Computed values

At the PBEsol level, Cd4ZnSe2Te3 [Imm2] shows a formation energy per atom of -0.45 eV/atom.
At the r2SCAN+rVV10+SOC level, Sn2Zn2SeTe3 [R3m] (remark: doubtful: it includes the strain energy of another functional's geometry) shows a formation energy per atom of -0.28 eV/atom.
According to PET-OMAD-S (machine-learned potential), RbKPdH2 [I4mm] has a formation energy per atom of -0.22 eV/atom.
At the r2SCAN level, MnGeO3 (manganese metagermanate) [Pmma] (remark: not the ground state; doubtful: it includes the strain energy of another functional's geometry) shows a formation energy per atom of -1.81 eV/atom.
According to PBEsol, KAuH2 [Immm] has a formation energy per atom of -0.13 eV/atom.
According to r2SCAN, Al7PAs4Sb2 [R3m] has a formation energy per atom of -0.50 eV/atom.
At the HSE06 level, HfZrS3Te [P3m1] (remark: doubtful: it includes the strain energy of another functional's geometry) shows a formation energy per atom of -1.56 eV/atom.
At the r2SCAN+D3(BJ)-ATM level, YZr2N3 [P-3m1] shows a formation energy per atom of -2.03 eV/atom.
According to MACE-MPA-0 (machine-learned potential), YScAs2O8 [I-4m2] has a formation energy per atom of -2.45 eV/atom.
At the HSE06+D3(BJ) level, W4Se3STe4 [Cm] shows a formation energy per atom of -0.40 eV/atom.
According to r2SCAN, Mg2ScZn6 [P6/mmm] has a formation energy per atom of -0.19 eV/atom.
At the RPA@r2SCAN level, Sc2Se3 (scandium(III) selenide) [P-3m1] shows a formation energy per atom of -1.85 eV/atom.
According to optB88-vdW, Sc4Ti2MgZnN2 [I4/mmm] (remark: doubtful: it includes the strain energy of another functional's geometry) has a formation energy per atom of -0.93 eV/atom.
At the LDA level, Ba2GaTaO6 [Fm-3m] (remark: doubtful: it includes the strain energy of another functional's geometry) shows a formation energy per atom of -3.17 eV/atom.
At the vdW-DF2 level, NaGaSbH [P3m1] shows a formation energy per atom of -0.28 eV/atom.
According to LDA, Au2PdCuIn2 [C2] (remark: doubtful: it includes the strain energy of another functional's geometry) has a formation energy per atom of -0.20 eV/atom.
At the LDA level, Ru3Ga [Fm-3m] shows a formation energy per atom of 0.15 eV/atom.
At the PET-OMAD-S (machine-learned potential) level, BeAu2SiSe4 [I-42m] shows a formation energy per atom of -0.19 eV/atom.
At the LDA level, Hg3CdSe2Te2 [R3m] shows a formation energy per atom of -0.23 eV/atom.
At the MS0 level, Sc2NiIn [P4/mmm] shows a formation energy per atom of -0.53 eV/atom.
At the PET-OMat-S+D3(BJ) (machine-learned potential) level, Ca2VN3 [C2/c] shows a formation energy per atom of -1.17 eV/atom.
At the r2SCAN level, Li2MgCdSb2 [P-4m2] shows a formation energy per atom of -0.59 eV/atom.
According to LDA, PtPdAgGa [P4mm] has a formation energy per atom of -0.44 eV/atom.
At the RPA@r2SCAN level, KPbIrH6 [F-43m] shows a formation energy per atom of -0.11 eV/atom.
At the rMS-RPBEl level, SnSiO4 [Pnc2] shows a formation energy per atom of -1.85 eV/atom.
According to r2SCAN, Zn3CdAl4As4O4 [P1] has a formation energy per atom of -1.13 eV/atom.
At the PBEsol level, Mn2SnSe4 [Cmmm] shows a formation energy per atom of -0.32 eV/atom.
According to PBEsol, Ba2Mg3Al [R-3m] has a formation energy per atom of -0.12 eV/atom.
At the PBEsol level, Sr2Al3Ge [R-3m] shows a formation energy per atom of -0.36 eV/atom.
At the optB88-vdW level, ZrTe2S6 [C2/m] shows a formation energy per atom of -0.60 eV/atom.
According to PBEsol, HfMoGe2 [R-3m] has a formation energy per atom of -0.12 eV/atom.
According to LAK, MgPtIn [F-43m] has a formation energy per atom of -0.70 eV/atom.